Simulation summary

Cu6Zn3As4S12 (R3), Pr on Cu's site, site 9b at 0.05 0.17 0.68, in the growth that favours it most by r2SCAN with HSE06 band edges (remark: further charges may be stable) → E_form (E_F at midgap) 2.58 eV
ordered In0.25Al0.75P (P-43m), C_P center, optimal growth conditions for forming the defect by r2SCAN with HSE06 band edges → E_form (E_F at midgap) 1.60 eV
AgIn2AsS2 (I-4m2), Sn on In's site, in the growth that favours it most by r2SCAN+rVV10 with HSE06 band edges → E_form (E_F at midgap) 0.07 eV
Ag2InAlSe4 (I-4), Si_Al center, optimal growth conditions for forming the defect by r2SCAN+rVV10 with HSE06 band edges → E_form (E_F at midgap) 0.47 eV